DFT results

Crystal	Space group	Case	Functional	Result
SrBa2Br6	P-62m	-	PBEsol	lowest zone-center optical phonon frequency (negative if imaginary) 49.48 cm⁻¹; direction-averaged optical dielectric constant 3.933; long-wavelength index of refraction (isotropic average) 1.983; optical anisotropy Δn (n_e − n_o) -0.040
C2H3P	Cmc21	pressurized to 3 GPa	rVV10	lowest zone-center optical phonon frequency (negative if imaginary) 104.3 cm⁻¹
AlMo2TiC2 MAX phase	-	-	PBEsol	lowest zone-center optical phonon frequency (negative if imaginary) 69.92 cm⁻¹
AlW2Ta	Fm-3m	-	PBEsol	lowest zone-center optical phonon frequency (negative if imaginary) 112.7 cm⁻¹